1. the gas-phase oxidative addition Ru(CO)3 + Si2H6 → Ru(SiH3)2(CO)3: ωB97X-D3(BJ) reaction entropy change ΔS at 298 K and a pressure of 1 bar -163.3 J/(mol K), ZPE contribution to the enthalpy of reaction 8.3 kJ mol⁻¹
2. vapor-phase oxidative addition (OA) step RhCl(CO)2 + H2O → RhH(OH)Cl(CO)2: ωB97X-D3(BJ) reaction entropy change ΔS at 298 K and a pressure of 1 bar -150.1 J/(mol K), ZPE contribution to the enthalpy of reaction 4.3 kJ mol⁻¹
3. gas-phase reaction HfI4 + Si(OH)(OSiH3)3 → Hf(OSi(OSiH3)3)I3 + HI, second reactant: a molecular model of a lone silanol; surface modeled: silica: ωB97X-D3(BJ) reaction entropy change ΔS at 298 K and a pressure of 1 bar -43.4 J/(mol K), ZPE contribution to the enthalpy of reaction -10.6 kJ mol⁻¹
4. gas-phase abstraction reaction of MoF5 with SiH3 to give MoF4 and SiH3F: ωB97X-D3(BJ) reaction entropy change ΔS at 298 K and a pressure of 1 bar 2.2 J/(mol K), ZPE contribution to the enthalpy of reaction 7.0 kJ mol⁻¹
5. gas-phase formation of Sc(CH3)Br2 and Al(CH3)2Br from ScBr3 and Al(CH3)3 via ligand exchange: ωB97X-D3(BJ) reaction entropy change ΔS at 298 K and a pressure of 1 bar 27.2 J/(mol K), ZPE contribution to the enthalpy of reaction -2.7 kJ mol⁻¹
6. gas-phase reaction between MoF5 and atomic H yielding MoF4 and HF by abstraction: ωB97X-D3(BJ) reaction entropy change ΔS at 298 K and a pressure of 1 bar 39.7 J/(mol K), ZPE contribution to the enthalpy of reaction 15.2 kJ mol⁻¹
7. the gas-phase oxidative addition Mo(CH2CHCH2)Cp(CO) + NH3 → MoH(CH2CHCH2)(NH2)Cp(CO): ωB97X-D3(BJ) reaction entropy change ΔS at 298 K and a pressure of 1 bar -158.1 J/(mol K), ZPE contribution to the enthalpy of reaction 3.4 kJ mol⁻¹
8. the gas-phase ligand exchange MoF6 + BH3 → MoHF5 + BH2F: ωB97X-D3(BJ) reaction entropy change ΔS at 298 K and a pressure of 1 bar 36.7 J/(mol K), ZPE contribution to the enthalpy of reaction 7.1 kJ mol⁻¹
9. gas-phase formation of RhClF5 and SiH2ClF from RhF6 and SiH2Cl2 via ligand exchange: ωB97X-D3(BJ) reaction entropy change ΔS at 298 K and a pressure of 1 bar 33.2 J/(mol K), ZPE contribution to the enthalpy of reaction -2.7 kJ mol⁻¹
10. the gas-phase ligand exchange SiH2I2 + BH3 → SiH3I + BH2I: ωB97X-D3(BJ) reaction entropy change ΔS at 298 K and a pressure of 1 bar 11.4 J/(mol K), ZPE contribution to the enthalpy of reaction 1.5 kJ mol⁻¹
11. gas-phase formation of BBr2NHNH2 and HBr from BBr3 and N2H4 by protonolysis: ωB97X-D3(BJ) reaction entropy change ΔS at 298 K and a pressure of 1 bar -7.9 J/(mol K), ZPE contribution to the enthalpy of reaction -7.9 kJ mol⁻¹
12. gas-phase protolysis Ir(acac)(CO)2 + HCl → IrCl(CO)2 + Hacac, Hacac: acetylacetone (enol), acac: acetylacetonate: ωB97X-D3(BJ) reaction entropy change ΔS at 298 K and a pressure of 1 bar 63.6 J/(mol K), ZPE contribution to the enthalpy of reaction 8.6 kJ mol⁻¹
13. gas-phase reaction Hf(CH3O)(MeCp)2(CH3) + cyclo[OSiH2OSiH2] → Hf(OSiH2OSiH2OCH3)(MeCp)2(CH3), second reactant: a molecular model of a siloxane ring of two Si; surface modeled: silica: ωB97X-D3(BJ) reaction entropy change ΔS at 298 K and a pressure of 1 bar -164.0 J/(mol K), ZPE contribution to the enthalpy of reaction 6.3 kJ mol⁻¹
14. the gas-phase reaction Hf(CH3)2Cp2 + HOSiH2OSiH2OH → Hf(OSiH2OSiH2OH)(CH3)Cp2 + CH4, second reactant: a molecular model of a pair of neighbouring silanols; surface modeled: silica: ωB97X-D3(BJ) reaction entropy change ΔS at 298 K and a pressure of 1 bar -64.0 J/(mol K), ZPE contribution to the enthalpy of reaction 3.5 kJ mol⁻¹
15. gas-phase formation of Ru(SiH3)Cl3 and SiH3Cl from RuCl4 and Si2H6 by silylation: ωB97X-D3(BJ) (remark: a ground state's spin is unsure; a species has a lower, rearranged form) reaction entropy change ΔS at 298 K and a pressure of 1 bar 24.2 J/(mol K), ZPE contribution to the enthalpy of reaction 4.6 kJ mol⁻¹
16. the gas-phase silylation AlF3 + SiH2Cl2 → Al(SiHCl2)F2 + HF: ωB97X-D3(BJ) reaction entropy change ΔS at 298 K and a pressure of 1 bar 1.5 J/(mol K), ZPE contribution to the enthalpy of reaction -2.1 kJ mol⁻¹
17. the gas-phase addition RuO4 + CH3OH → RuO3(CH3O)(OH): ωB97X-D3(BJ) (remark: a species has a lower, rearranged form) reaction entropy change ΔS at 298 K and a pressure of 1 bar -146.9 J/(mol K), ZPE contribution to the enthalpy of reaction 6.3 kJ mol⁻¹
18. gas-phase ligand exchange RuCp2 + AlH3 → RuHCp + AlH2Cp: ωB97X-D3(BJ) reaction entropy change ΔS at 298 K and a pressure of 1 bar 78.0 J/(mol K), ZPE contribution to the enthalpy of reaction -1.7 kJ mol⁻¹
19. the gas-phase reaction Hf(CH3)2Cp2 + Si(OH)(CH3)(OSiH3)2 → Hf(OSi(CH3)(OSiH3)2)(CH3)2Cp + CpH, second reactant: a molecular model of a silanol beside a methyl; surface modeled: a low-k organosilicate: ωB97X-D3(BJ) reaction entropy change ΔS at 298 K and a pressure of 1 bar -1.1 J/(mol K), ZPE contribution to the enthalpy of reaction -6.2 kJ mol⁻¹
20. gas-phase reaction MoO2Br2 + cyclo[OSiH2OSiH2OSiH2OSiH2] → MoO2(OSiH2OSiH2OSiH2OSiH2Br)Br, second reactant: a molecular model of a siloxane ring of four Si; surface modeled: silica: ωB97X-D3(BJ) reaction entropy change ΔS at 298 K and a pressure of 1 bar -186.9 J/(mol K), ZPE contribution to the enthalpy of reaction 3.7 kJ mol⁻¹
21. the gas-phase silylation Ti(N(CH3)2)3Cp + SiH4 → Ti(N(CH3)2)3(SiH3) + CpH: ωB97X-D3(BJ) reaction entropy change ΔS at 298 K and a pressure of 1 bar 48.3 J/(mol K), ZPE contribution to the enthalpy of reaction 1.9 kJ mol⁻¹
22. gas-phase reaction Mo(cyclo[CH2CHCHCHCHCHCH])(CO)2 + SiH(OSiH3)3 → MoH(cyclo[CH2CHCHCHCHCHCH])(Si(OSiH3)3)(CO)2, second reactant: a molecular model of a hydride; surface modeled: silica: ωB97X-D3(BJ) (remark: the bond is only partly broken in the product) reaction entropy change ΔS at 298 K and a pressure of 1 bar -210.6 J/(mol K), ZPE contribution to the enthalpy of reaction 5.8 kJ mol⁻¹
23. gas-phase reaction HfCl4 + cyclo[NHSiH2NHSiH2] → Hf(cyclo[NSiH2NHSiH2])Cl3 + HCl, second reactant: a molecular model of a silazane ring of two Si; surface modeled: silicon nitride: ωB97X-D3(BJ) (remark: a structure keeps a stray imaginary mode) reaction entropy change ΔS at 298 K and a pressure of 1 bar -2.3 J/(mol K), ZPE contribution to the enthalpy of reaction -10.4 kJ mol⁻¹
24. gas-phase formation of In(HCOO)F2 and HF from InF3 and HCOOH by protonolysis: ωB97X-D3(BJ) reaction entropy change ΔS at 298 K and a pressure of 1 bar -26.8 J/(mol K), ZPE contribution to the enthalpy of reaction -5.7 kJ mol⁻¹